Relaxed structures from a DFT study of these cases:
- P on Si's site with added H near the interface of HfO2/SiO2 on Si0.75Ge0.25(001) strained to Si
- P on Si's site near the interface of HfO2/SiO2 on Si0.75Ge0.25(001) strained to Si

They can include metastable forms and reference structures, such as a clean host or a free molecule. Learned potentials proposed many of the starting structures, and made any amorphous part.

A periodic cell (Ge22H4Hf33O130PSi99, net moment 1 μB), relaxed in r2SCAN:
289
Lattice="10.8885 0 0 0 10.8885 0 1.0626 -0.3853 38.1647" pbc="T T T"
O 2.9 2.666 0.064
O 8.376 8.038 0.13
Si 4.087 3.784 0.223
Si 9.52 9.195 0.209
Si 1.637 1.667 0.314
Si 2.043 6.979 0.283
Si 4.132 9.297 0.281
Si 7.254 6.899 0.408
Si 7.544 1.722 0.472
Si 9.194 3.483 0.48
Si 0.298 8.058 1.497
Ge 2.877 10.854 1.528
Si 5.726 2.691 1.601
Si 3.109 5.418 1.631
Ge 5.645 8.093 1.641
Si 8.554 10.857 1.629
Ge 8.356 5.299 1.727
Ge 0.119 2.664 1.763
Si 4.353 1.278 2.927
Ge 1.616 4.112 2.997
Si 9.87 6.693 2.954
Si 1.588 9.423 2.969
Ge 7.082 9.52 2.974
Si 6.98 3.99 3.129
Si 4.399 6.696 3.103
Si 9.825 1.192 3.166
Ge 8.467 8.061 4.345
Ge 2.996 2.633 4.353
Si 8.41 2.61 4.421
Si 0.263 5.408 4.431
Si 2.984 8.088 4.36
Si 5.675 10.833 4.37
Si 5.717 5.362 4.512
Si 0.321 10.741 4.463
Si 1.647 6.738 5.749
Si 1.659 1.258 5.799
Si 7.049 1.26 5.751
Si 4.334 3.986 5.785
Si 9.805 3.984 5.772
Si 7.113 6.72 5.818
Si 4.362 9.43 5.757
Si 9.813 9.409 5.772
Si 3.038 10.801 7.147
Ge 8.432 10.785 7.136
Si 0.28 2.619 7.157
Ge 5.683 2.592 7.152
Ge 2.982 5.357 7.162
Si 8.493 5.366 7.162
Ge 0.272 8.039 7.156
Si 5.733 8.081 7.167
Si 9.82 1.252 8.534
Ge 7.078 4.013 8.52
Si 4.378 6.711 8.545
Ge 1.642 9.46 8.544
Si 4.38 1.198 8.576
Si 1.636 3.961 8.553
Si 9.849 6.669 8.582
Si 7.111 9.405 8.56
Si 3.019 2.593 9.882
Ge 8.436 2.595 9.931
Si 5.709 5.359 9.92
Si 8.521 8.078 9.912
Si 5.773 10.746 9.95
Si 11.127 10.777 9.938
Si 0.326 5.322 9.959
Ge 3.009 8.058 9.968
Si 1.651 1.228 11.211
Si 7.138 6.718 11.194
Si 4.383 3.93 11.266
Si 9.813 3.981 11.262
Si 4.422 9.408 11.325
Si 7.085 1.221 11.358
Si 1.629 6.707 11.39
Si 9.832 9.414 11.398
Ge 3.046 -0.073 12.633
Ge 11.135 2.542 12.575
Si 3.091 5.338 12.629
Ge 8.429 5.35 12.622
Si 5.758 2.621 12.703
Ge 5.827 8.008 12.691
Si 8.438 -0.11 12.758
Si 11.18 8.051 12.837
P 4.95 6.059 13.762
Ge 1.6 4.03 13.903
Si 7.038 4.052 14.045
Si 9.847 1.193 14.112
Si 4.365 1.32 14.086
Si 9.643 6.742 14.144
Si 1.868 9.345 14.095
Ge 7.057 9.499 14.28
Si 2.694 2.476 15.247
Si 10.903 5.142 15.246
Si 0.669 0.06 15.348
Si 8.703 2.893 15.311
Si 5.204 10.516 15.473
O 1.665 1.3 15.728
Si 8.083 7.829 15.659
O 9.859 3.976 15.807
Si 3.52 8.785 15.814
Si 5.019 6.862 15.863
O 6.641 7.118 16.038
H 0.801 5.75 16.341
O 3.058 3.284 16.61
O 8.058 2.224 16.666
H 5.697 0.126 16.79
O 11.214 10.287 16.813
O 4.696 5.79 17.035
O 8.828 8.065 17.109
O 2.591 8.877 17.188
O 6.372 3.826 17.814
Si 1.23 9.45 17.882
Si 7.688 2.89 18.099
Si 2.533 3.377 18.14
O 9.995 5.938 18.123
O 0.995 3.96 18.219
Si 5.161 4.826 18.252
Si 9.727 7.516 18.353
O 11.163 8.257 18.407
O 9.095 3.56 18.616
O 2.614 1.9 18.771
O 3.752 4.226 18.828
Si 10.428 4.508 18.776
O 1.717 10.334 19.136
O 7.162 1.803 19.171
O 5.85 5.67 19.45
Si 1.965 0.884 19.834
O 8.927 7.773 19.772
O 6.566 10.274 20.139
O 11.399 1.529 20.179
O 10.654 4.768 20.347
Si 7.386 0.785 20.407
O 9.005 0.54 20.486
Si 6.304 5.325 20.964
O 2.863 0.721 21.156
Si 10.249 1.22 21.241
O 7.762 4.699 21.247
Si 9.142 8.105 21.351
Hf 5.936 8.974 21.463
O 5.215 4.288 21.607
O 6.299 6.815 21.638
O 10.317 9.082 21.65
O 3.185 5.889 21.791
O 6.985 1.362 21.852
Hf 9.66 4.606 21.978
O 9.901 2.572 22.134
O 4.09 8.372 22.051
O 9.284 6.721 22.247
O 7.801 8.704 22.172
O 1.492 7.847 22.263
O 2.791 3.27 22.378
Si 3.819 4.505 22.358
O 10.817 0.389 22.516
Si 2.946 7.315 22.501
O 5.297 10.424 22.746
Hf 3.12 1.177 23.064
Hf 11.495 9.36 23.245
O 11.236 4.935 23.3
Hf 7.51 6.761 23.455
O 2.49 10.081 23.501
Hf 6.472 0.977 23.744
O 4.859 2.126 23.83
O 1.479 1.913 23.882
O 6.403 5.15 23.934
O 3.753 4.778 24.001
O 8.79 4.954 24.091
Hf 10.333 1.646 24.152
O 8.304 2.075 24.203
O 3.259 7.335 24.182
O 5.812 7.73 24.19
Hf 1.792 3.925 24.33
Hf 4.363 9.299 24.27
O 11.379 7.918 24.764
O 10.57 -0.199 24.896
Hf 10.35 6.118 24.88
O 8.648 7.519 24.948
O 6.161 10.216 25.041
Hf 7.425 3.718 25.125
Hf 4.975 6.045 25.124
O 3.671 0.47 25.269
O 10.937 3.193 25.427
O 1.308 5.58 25.623
O 6.504 1.734 25.789
O 2.666 3.091 26.039
O 5.537 4.142 26.005
Hf 2.067 7.414 26.107
Hf 4.536 2.314 26.156
O 3.648 8.836 26.17
O 6.635 6.315 26.481
O 3.677 6.111 26.654
O 8.545 9.786 26.689
O 9.728 6.063 26.768
Hf 6.728 -0.237 26.918
Hf 8.224 7.62 26.948
Hf 10.443 10.489 26.927
O 1.409 0.842 27.019
O 7.942 3.791 27.029
O 1.18 9.168 27.014
O 9.88 1.527 27.148
Hf 2.955 10.509 27.059
Hf 0.893 2.778 27.29
O 4.717 0.702 27.569
O 6.431 8.807 27.731
Hf 6.422 4.878 27.982
O 4.969 3.278 28.23
O 1.824 6.975 28.204
O 9.855 7.965 28.248
O 7.299 1.076 28.372
O 10.345 3.959 28.357
Hf 8.821 2.535 28.512
O 2.249 3.824 28.459
Hf 3.199 5.596 28.615
O 7.923 6.148 28.692
Hf 9.861 5.885 28.921
O 5.126 6.289 28.985
O 2.695 9.724 29.018
O 10.55 10.389 29.022
Hf 11.611 8.559 29.137
Hf 5.619 1.737 29.393
O 0.892 1.911 29.5
O 7.218 3.465 29.546
Hf 5.717 8.251 29.543
O 5.395 10.433 29.881
O 3.699 1.477 30.038
Hf 2.35 2.967 30.34
O 11.024 6.943 30.275
O 9.239 1.923 30.411
O 2.92 5.096 30.522
O 7.318 8.132 30.541
Hf 10.856 0.531 30.731
Hf 3.556 10.33 30.665
O 9.48 4.68 30.898
O 4.329 8.407 31.007
O 11.729 9.377 31.043
O 5.797 2.515 31.384
Hf 7.877 3.253 31.533
O 1.917 0.848 31.749
O 1.022 3.702 31.764
Si 10.536 4.495 32.099
Si 7.664 8.394 32.097
O 3.453 3.359 32.237
O 7.042 4.939 32.226
Hf 11.121 7.861 32.294
O 9.84 0.119 32.415
O 2.348 7.199 32.411
O 9.129 7.846 32.37
O 7.425 9.954 32.415
Hf 2.467 5.172 32.596
Si 4.793 2.59 32.672
O 7.751 1.705 32.76
O 11.191 5.801 32.777
O 3.185 9.82 32.828
O 6.458 7.597 32.94
Si 8.361 0.247 33.046
O 4.236 1.1 33.037
Si 2.723 0.46 33.131
O 4.695 5.931 33.09
Hf 4.015 7.928 33.11
O 9.744 3.551 33.197
Si 6.342 5.935 33.254
O 5.417 3.299 34.002
O 11.176 8.691 34.096
O 1.909 0.743 34.458
O 2.418 5.151 34.554
O 8.222 0.032 34.664
O 7.163 5.818 34.66
Si 9.968 3.392 34.859
O 3.386 7.57 34.965
O 11.496 2.843 35.203
O 8.779 2.459 35.398
O 9.623 4.87 35.401
O 9.245 7.427 35.401
O 3.474 2.511 35.479
Si 5.102 2.761 35.528
Si 10.747 8.089 35.522
Si 1.946 1.921 35.582
Si 8.477 6.016 35.611
Si 2.423 6.393 35.588
Si 7.792 1.195 35.698
O 6.181 1.527 35.657
O 11.804 6.916 35.872
O 5.452 3.744 36.784
O 10.828 9.152 36.779
O 1.87 1.214 37.039
O 2.847 5.802 37.046
O 7.88 5.915 37.117
O 8.136 0.707 37.19
H 5.859 9.48 37.243
H 10.754 3.538 37.328
O 4.089 7.808 37.962

A periodic cell (Ge22H4Hf33O130PSi99, charge +1), relaxed in HSE06:
289
Lattice="10.8885 0 0 0 10.8885 0 1.0626 -0.3853 38.1647" pbc="T T T"
O 2.907 2.65 0.105
Si 4.092 3.767 0.231
O 8.384 8.03 0.171
Si 9.529 9.182 0.217
Si 1.646 1.65 0.322
Si 2.053 6.974 0.282
Si 4.14 9.288 0.288
Si 7.261 6.891 0.414
Si 7.546 1.71 0.482
Si 9.194 3.464 0.497
Si 0.308 8.046 1.5
Ge 2.885 10.842 1.537
Si 5.731 2.679 1.611
Si 3.118 5.409 1.63
Ge 5.649 8.078 1.649
Si 8.562 10.845 1.632
Ge 8.36 5.286 1.734
Ge 0.121 2.647 1.77
Si 4.362 1.264 2.929
Ge 1.621 4.103 2.99
Si 9.881 6.68 2.95
Si 1.593 9.409 2.97
Ge 7.087 9.51 2.972
Si 6.981 3.979 3.131
Si 4.406 6.676 3.108
Si 9.828 1.176 3.172
Ge 3 2.621 4.344
Ge 8.475 8.046 4.335
Si 8.413 2.601 4.412
Si 0.269 5.395 4.424
Si 2.991 8.074 4.353
Si 5.68 10.819 4.366
Si 5.725 5.346 4.519
Si 0.328 10.725 4.463
Si 7.053 1.249 5.736
Si 1.655 6.724 5.735
Si 4.369 9.413 5.746
Si 1.666 1.244 5.791
Si 4.338 3.965 5.781
Si 9.81 3.972 5.758
Si 7.128 6.707 5.815
Si 9.82 9.393 5.765
Si 0.28 2.607 7.136
Ge 5.685 2.566 7.145
Ge 2.986 5.344 7.147
Ge 0.282 8.023 7.145
Si 3.045 10.782 7.133
Ge 8.439 10.778 7.115
Si 8.513 5.355 7.157
Si 5.742 8.068 7.151
Si 9.827 1.24 8.513
Si 1.627 3.952 8.526
Ge 7.085 3.998 8.494
Si 4.385 6.7 8.521
Ge 1.647 9.447 8.534
Si 7.112 9.404 8.534
Si 4.379 1.169 8.571
Si 9.87 6.659 8.583
Si 2.991 2.567 9.839
Ge 8.439 2.581 9.906
Si 5.712 5.343 9.886
Si 8.534 8.093 9.874
Si 5.77 10.71 9.948
Si 11.129 10.769 9.919
Si 0.357 5.314 9.965
Ge 3.024 8.041 9.953
Si 7.159 6.714 11.124
Si 1.658 1.204 11.196
Si 4.376 3.887 11.193
Si 9.839 3.949 11.233
Si 7.103 1.186 11.327
Si 4.437 9.35 11.341
Si 1.693 6.685 11.405
Si 9.846 9.402 11.375
Ge 8.477 5.39 12.543
Ge 3.056 -0.092 12.618
Ge 11.142 2.522 12.568
Si 5.708 2.567 12.62
Si 3.15 5.258 12.638
Ge 5.888 7.946 12.701
Si 8.44 10.758 12.743
Si 11.198 8.043 12.806
Si 6.903 4.166 13.825
P 5.063 5.939 13.828
Ge 1.581 4.028 13.905
Si 4.338 1.323 14.082
Si 9.764 1.256 14.095
Si 9.638 6.781 14.114
Si 1.821 9.38 14.072
Ge 7.054 9.498 14.283
Si 10.865 5.172 15.211
Si 2.671 2.486 15.26
Si 8.562 2.999 15.284
Si 0.609 0.099 15.359
Si 5.192 10.518 15.454
O 1.639 1.309 15.705
O 9.748 4.047 15.708
Si 8.1 7.855 15.671
Si 3.506 8.796 15.769
Si 5.049 6.87 15.895
O 6.67 7.114 16.042
H 0.742 5.74 16.335
O 7.947 2.311 16.619
O 3.036 3.287 16.617
H 5.681 0.108 16.776
O 11.209 10.292 16.806
O 4.695 5.84 17.076
O 8.856 8.084 17.1
O 2.582 8.864 17.133
O 6.323 3.853 17.84
Si 1.244 9.457 17.867
Si 7.644 2.923 18.105
Si 2.499 3.398 18.149
O 9.996 5.961 18.121
O 0.961 3.976 18.193
Si 5.127 4.858 18.297
Si 9.741 7.537 18.364
O 11.179 8.27 18.393
O 9.068 3.59 18.553
O 2.589 1.93 18.784
O 3.704 4.268 18.823
Si 10.402 4.525 18.777
O 7.162 1.8 19.147
O 1.773 10.348 19.088
O 5.822 5.691 19.483
Si 1.964 0.886 19.837
O 8.938 7.804 19.764
O 6.546 10.284 20.127
O 11.377 1.477 20.163
O 10.618 4.752 20.34
Si 7.368 0.788 20.403
O 8.984 0.547 20.483
Si 6.296 5.337 20.995
O 2.856 0.731 21.152
Si 10.233 1.209 21.244
O 7.747 4.695 21.24
Si 9.136 8.113 21.355
Hf 5.927 8.985 21.467
O 5.202 4.302 21.622
O 6.302 6.827 21.653
O 10.318 9.072 21.664
O 6.961 1.371 21.837
O 3.178 5.9 21.807
Hf 9.642 4.606 21.997
O 4.092 8.375 22.038
O 9.902 2.57 22.12
O 9.26 6.719 22.229
O 7.798 8.715 22.162
O 1.499 7.862 22.269
O 2.79 3.284 22.395
Si 3.811 4.52 22.379
O 10.791 0.384 22.52
Si 2.949 7.331 22.509
O 5.301 10.425 22.753
Hf 3.111 1.184 23.072
O 11.216 4.93 23.306
Hf 11.497 9.365 23.257
Hf 7.506 6.783 23.472
O 2.494 10.091 23.497
Hf 6.469 0.989 23.744
O 4.846 2.122 23.834
O 1.466 1.923 23.868
O 6.404 5.169 23.944
O 3.747 4.793 24.014
O 8.783 4.968 24.086
Hf 10.331 1.654 24.152
O 8.298 2.094 24.193
O 3.266 7.355 24.184
O 5.812 7.745 24.204
Hf 1.786 3.932 24.343
Hf 4.363 9.317 24.287
O 11.381 7.923 24.769
O 10.574 -0.182 24.903
Hf 10.347 6.123 24.89
O 8.658 7.521 24.955
O 6.163 10.238 25.044
Hf 7.419 3.731 25.136
Hf 4.977 6.054 25.138
O 3.668 0.468 25.274
O 10.941 3.191 25.433
O 1.306 5.59 25.617
O 6.502 1.753 25.776
O 2.661 3.089 26.038
O 5.535 4.152 26.011
Hf 2.069 7.421 26.114
Hf 4.536 2.321 26.155
O 3.643 8.846 26.177
O 6.638 6.318 26.487
O 3.672 6.125 26.66
O 8.552 9.79 26.695
O 9.728 6.066 26.774
Hf 6.736 -0.234 26.923
Hf 10.449 10.501 26.935
O 1.411 0.844 27.031
O 7.934 3.796 27.038
Hf 8.229 7.623 26.961
O 1.183 9.174 27.022
Hf 2.954 10.513 27.076
O 9.886 1.535 27.163
Hf 0.89 2.778 27.302
O 4.721 0.714 27.564
O 6.446 8.814 27.74
Hf 6.425 4.885 27.993
O 4.975 3.286 28.236
O 1.823 6.977 28.205
O 9.859 7.959 28.254
O 7.295 1.086 28.367
O 10.341 3.962 28.365
Hf 8.818 2.541 28.52
O 2.248 3.824 28.464
Hf 3.197 5.598 28.619
O 7.925 6.156 28.697
Hf 9.863 5.89 28.926
O 5.12 6.298 28.988
O 2.698 9.725 29.029
O 10.555 10.386 29.023
Hf 11.613 8.56 29.14
Hf 5.618 1.74 29.392
O 0.893 1.914 29.517
O 7.219 3.465 29.556
Hf 5.726 8.262 29.553
O 5.392 10.433 29.87
O 3.704 1.48 30.045
Hf 2.353 2.97 30.346
O 11.024 6.945 30.278
O 9.23 1.913 30.412
O 2.914 5.093 30.522
O 7.321 8.148 30.556
Hf 10.854 0.527 30.735
Hf 3.562 10.335 30.674
O 9.491 4.66 30.927
O 4.346 8.422 31.022
O 11.72 9.374 31.045
O 5.811 2.497 31.397
Hf 7.882 3.247 31.543
O 1.922 0.838 31.756
O 1.04 3.7 31.782
Si 10.553 4.485 32.121
Si 7.676 8.4 32.109
O 3.474 3.368 32.229
O 7.049 4.928 32.25
Hf 11.127 7.855 32.297
O 9.847 0.121 32.421
O 2.364 7.199 32.42
O 9.138 7.852 32.374
O 7.436 9.956 32.437
Hf 2.482 5.175 32.599
Si 4.799 2.584 32.674
O 7.773 1.709 32.78
O 11.209 5.799 32.776
O 3.196 9.822 32.836
O 4.231 1.103 33.042
O 6.477 7.596 32.95
Si 8.375 0.249 33.058
Si 2.725 0.456 33.137
O 4.714 5.941 33.105
Hf 4.029 7.931 33.117
O 9.781 3.546 33.232
Si 6.359 5.938 33.266
O 5.413 3.283 34.013
O 11.181 8.675 34.107
O 1.914 0.743 34.465
O 2.431 5.159 34.559
O 8.242 0.031 34.677
O 7.179 5.822 34.673
Si 9.99 3.383 34.885
O 3.405 7.574 34.976
O 11.514 2.836 35.247
O 8.809 2.445 35.428
O 9.629 4.854 35.434
O 9.266 7.412 35.426
O 3.488 2.487 35.508
Si 5.112 2.742 35.534
Si 10.763 8.079 35.532
Si 1.959 1.905 35.598
Si 8.489 6.007 35.623
Si 2.442 6.398 35.589
Si 7.81 1.19 35.707
O 6.202 1.523 35.665
O 11.829 6.921 35.894
O 5.457 3.716 36.8
O 10.833 9.138 36.795
O 2.864 5.803 37.05
O 1.889 1.189 37.052
O 7.887 5.915 37.129
O 8.136 0.703 37.206
H 5.873 9.474 37.257
H 10.756 3.525 37.35
O 4.091 7.809 37.983

A periodic cell (Ge22H4Hf33O130PSi99, net moment 1 μB), relaxed in HSE06:
289
Lattice="10.8885 0 0 0 10.8885 0 1.0626 -0.3853 38.1647" pbc="T T T"
O 2.902 2.654 0.092
Si 4.085 3.771 0.239
O 8.381 8.031 0.157
Si 9.522 9.186 0.223
Si 1.64 1.655 0.331
Si 2.044 6.98 0.291
Si 4.13 9.294 0.295
Si 7.255 6.897 0.421
Si 7.538 1.716 0.492
Si 9.184 3.471 0.504
Si 0.3 8.053 1.511
Ge 2.877 10.848 1.548
Si 5.723 2.685 1.62
Si 3.107 5.414 1.635
Si 8.554 10.85 1.639
Ge 8.352 5.293 1.744
Ge 5.642 8.087 1.653
Ge 0.115 2.656 1.774
Si 4.354 1.271 2.942
Ge 1.613 4.109 3.001
Si 9.872 6.687 2.963
Si 1.584 9.417 2.984
Ge 7.08 9.517 2.983
Si 6.975 3.985 3.144
Si 4.395 6.687 3.111
Si 9.823 1.183 3.178
Ge 8.467 8.055 4.349
Ge 2.993 2.631 4.357
Si 8.409 2.605 4.426
Si 0.261 5.402 4.437
Si 2.983 8.082 4.366
Si 5.674 10.828 4.38
Si 5.713 5.358 4.522
Si 0.318 10.734 4.474
Si 1.657 1.254 5.803
Si 7.048 1.256 5.754
Si 4.33 3.981 5.79
Si 9.804 3.978 5.775
Si 1.646 6.732 5.751
Si 7.113 6.715 5.823
Si 4.362 9.423 5.761
Si 9.811 9.404 5.778
Si 3.039 10.798 7.146
Ge 8.431 10.781 7.138
Si 0.279 2.615 7.158
Ge 5.682 2.588 7.152
Ge 2.979 5.353 7.164
Si 8.494 5.362 7.162
Ge 0.271 8.033 7.158
Si 5.733 8.076 7.168
Si 9.82 1.249 8.533
Ge 7.077 4.01 8.519
Si 4.378 6.708 8.543
Ge 1.641 9.458 8.542
Si 4.379 1.192 8.576
Si 1.633 3.956 8.552
Si 9.849 6.662 8.583
Si 7.109 9.401 8.559
Si 3.017 2.589 9.876
Ge 8.435 2.591 9.927
Si 5.706 5.357 9.914
Si 8.521 8.074 9.907
Si 5.772 10.74 9.946
Si 11.125 10.774 9.933
Si 0.327 5.318 9.957
Ge 3.01 8.056 9.964
Si 1.65 1.225 11.201
Si 7.134 6.717 11.183
Si 4.382 3.927 11.256
Si 9.813 3.978 11.257
Si 4.423 9.402 11.321
Si 7.082 1.216 11.352
Si 1.63 6.705 11.384
Si 9.831 9.41 11.39
Ge 3.046 -0.074 12.621
Ge 11.135 2.536 12.566
Si 3.097 5.338 12.618
Ge 8.426 5.352 12.608
Si 8.438 -0.114 12.747
Si 5.752 2.617 12.688
Ge 5.827 8.002 12.685
Si 11.179 8.048 12.826
P 4.967 6.042 13.743
Ge 1.6 4.032 13.888
Si 7.036 4.046 14.021
Si 9.845 1.186 14.1
Si 4.362 1.319 14.074
Si 9.639 6.745 14.129
Si 1.869 9.341 14.079
Ge 7.056 9.498 14.268
Si 2.691 2.475 15.233
Si 10.893 5.138 15.223
Si 0.672 0.057 15.328
Si 8.697 2.886 15.29
Si 5.2 10.513 15.454
Si 8.086 7.832 15.649
O 1.664 1.297 15.694
O 9.848 3.973 15.769
Si 5.026 6.858 15.839
Si 3.524 8.782 15.789
O 6.644 7.121 16.015
H 0.78 5.738 16.329
O 8.051 2.233 16.65
O 3.042 3.277 16.601
H 5.689 0.119 16.773
O 11.228 10.291 16.795
O 4.711 5.8 17.023
O 8.83 8.065 17.098
O 2.597 8.871 17.162
O 6.367 3.826 17.81
Si 1.245 9.456 17.86
Si 7.688 2.897 18.083
Si 2.525 3.388 18.129
O 10.009 5.956 18.123
O 0.993 3.978 18.215
Si 5.161 4.832 18.239
Si 9.736 7.532 18.342
O 11.168 8.275 18.389
O 9.089 3.583 18.586
O 2.603 1.92 18.777
O 3.748 4.239 18.802
Si 10.425 4.521 18.767
O 1.746 10.341 19.106
O 7.18 1.807 19.159
O 5.846 5.665 19.445
Si 1.965 0.886 19.823
O 8.944 7.792 19.762
O 6.555 10.284 20.129
O 11.387 1.499 20.166
O 10.633 4.76 20.339
Si 7.379 0.789 20.399
O 8.993 0.536 20.494
Si 6.29 5.33 20.963
O 2.854 0.733 21.148
Si 10.243 1.212 21.237
O 7.743 4.707 21.26
Si 9.137 8.105 21.345
Hf 5.927 8.977 21.446
O 5.197 4.303 21.608
O 6.282 6.82 21.631
O 10.302 9.077 21.679
O 6.97 1.364 21.84
O 3.171 5.901 21.802
Hf 9.647 4.606 21.975
O 9.901 2.568 22.123
O 4.09 8.378 22.053
O 9.27 6.717 22.233
O 7.789 8.694 22.152
O 1.494 7.866 22.267
O 2.786 3.285 22.39
Si 3.808 4.521 22.366
O 10.81 0.39 22.515
Si 2.943 7.33 22.506
O 5.308 10.416 22.746
Hf 3.106 1.186 23.058
O 11.213 4.929 23.305
Hf 11.495 9.369 23.253
Hf 7.499 6.764 23.446
O 2.495 10.093 23.499
Hf 6.467 0.983 23.735
O 4.845 2.117 23.827
O 1.469 1.927 23.871
O 6.397 5.158 23.943
O 3.746 4.791 24.004
Hf 10.33 1.659 24.14
O 8.779 4.961 24.086
O 8.296 2.088 24.196
O 3.257 7.348 24.183
O 5.808 7.731 24.196
Hf 1.785 3.934 24.337
Hf 4.364 9.306 24.271
O 11.373 7.927 24.767
O 10.568 -0.178 24.899
Hf 10.339 6.126 24.876
O 8.639 7.512 24.942
O 6.157 10.231 25.042
Hf 7.417 3.727 25.129
Hf 4.973 6.049 25.132
O 3.663 0.476 25.279
O 10.937 3.189 25.431
O 1.297 5.592 25.613
O 6.497 1.747 25.775
O 2.658 3.094 26.038
O 5.532 4.148 26.01
Hf 4.531 2.316 26.147
Hf 2.063 7.42 26.108
O 3.637 8.846 26.167
O 6.628 6.319 26.489
O 3.666 6.122 26.656
O 8.547 9.79 26.688
O 9.72 6.07 26.765
Hf 6.732 -0.231 26.916
Hf 8.222 7.621 26.947
Hf 10.446 10.502 26.929
O 1.407 0.845 27.03
O 7.929 3.795 27.036
O 1.179 9.175 27.019
Hf 2.952 10.513 27.067
O 9.883 1.535 27.167
Hf 0.886 2.779 27.296
O 4.717 0.716 27.565
O 6.44 8.819 27.738
Hf 6.42 4.885 27.988
O 4.967 3.292 28.239
O 1.819 6.978 28.202
O 9.855 7.961 28.245
O 7.29 1.088 28.366
O 10.337 3.965 28.36
Hf 8.814 2.543 28.518
O 2.241 3.827 28.463
Hf 3.193 5.599 28.615
O 7.921 6.156 28.692
Hf 9.859 5.894 28.916
O 5.115 6.302 28.986
O 2.696 9.726 29.026
O 10.551 10.387 29.021
Hf 11.608 8.562 29.136
Hf 5.613 1.744 29.39
O 0.889 1.915 29.518
Hf 5.72 8.265 29.549
O 7.214 3.467 29.556
O 5.388 10.437 29.872
O 3.699 1.482 30.044
Hf 2.349 2.974 30.345
O 11.017 6.948 30.273
O 9.227 1.915 30.41
O 2.91 5.096 30.519
O 7.315 8.15 30.553
Hf 10.85 0.528 30.732
Hf 3.557 10.338 30.672
O 9.487 4.661 30.925
O 4.341 8.425 31.019
O 11.716 9.376 31.042
O 5.805 2.502 31.396
Hf 7.877 3.251 31.542
O 1.917 0.839 31.756
O 1.036 3.702 31.781
Si 10.548 4.487 32.119
Si 7.672 8.401 32.106
O 3.469 3.371 32.228
O 7.046 4.932 32.249
Hf 11.123 7.859 32.298
O 9.843 0.123 32.419
O 2.359 7.203 32.417
O 9.134 7.852 32.367
O 7.434 9.957 32.436
Hf 2.478 5.178 32.6
Si 4.794 2.588 32.676
O 7.769 1.709 32.773
O 11.205 5.802 32.772
O 3.192 9.824 32.834
O 6.473 7.598 32.949
O 4.227 1.105 33.037
Si 8.371 0.251 33.059
Si 2.721 0.459 33.137
O 4.711 5.944 33.103
Hf 4.024 7.933 33.118
O 9.777 3.549 33.23
Si 6.356 5.94 33.267
O 5.408 3.287 34.014
O 11.17 8.681 34.104
O 1.909 0.746 34.463
O 2.429 5.166 34.557
O 8.236 0.036 34.676
O 7.174 5.825 34.673
Si 9.986 3.387 34.887
O 3.398 7.578 34.971
O 11.51 2.838 35.242
O 8.801 2.449 35.418
O 9.623 4.859 35.428
O 9.258 7.416 35.419
O 3.482 2.491 35.499
Si 5.107 2.746 35.539
Si 10.754 8.085 35.534
Si 1.955 1.907 35.602
Si 8.483 6.012 35.629
Si 2.436 6.402 35.592
Si 7.805 1.195 35.711
O 6.196 1.525 35.659
O 11.82 6.923 35.879
O 5.452 3.72 36.8
O 10.829 9.141 36.795
O 1.886 1.191 37.052
O 2.854 5.813 37.051
O 7.883 5.918 37.131
O 8.133 0.712 37.207
H 5.855 9.481 37.259
H 10.734 3.525 37.35
O 4.084 7.812 37.98
